Simulation summary

Crystal; Space group; Theory; K0 [GPa]
Hf2GaN; P63/mmc; DFT-PBEsol; 172
phenacite-type lithium molybdate; -; DFT (r2SCAN); 47
dithallium tritelluride (Tl2Te3); No. 15; r2SCAN+rVV10; 26
tribarium silicate (Ba3SiO5); No. 140; DFT (r2SCAN); 83
Hf2Ta2VAlC4; No. 194; DFT (r2SCAN); 214
BaGa2As2; No. 10; DFT (r2SCAN); 53
LaAu5Cd; No. 119; DFT (r2SCAN); 112
Sr16CuCo7Te8O48; No. 2; r2SCAN+U; 138